At the r²SCAN+rVV10 level, MgGeSe3 (P21/m) (remark: has imaginary modes) shows a most imaginary phonon frequency of -22 cm-1, a highest phonon frequency of 343 cm-1 and a highest longitudinal phonon frequency at gamma of 343 cm-1.
According to DFT (r2SCAN), orthorhombic BZBP (Pmn2$_{1}$, No. 31) has a rms displacement along one axis at 298 K (Ba) of 0.094 Å, a rms displacement along one axis at 298 K (Zn) of 0.086 Å, a rms displacement along one axis at 298 K (B) of 0.078 Å, a rms displacement along one axis at 298 K (P) of 0.076 Å and a rms displacement along one axis at 298 K (O) of 0.094 Å.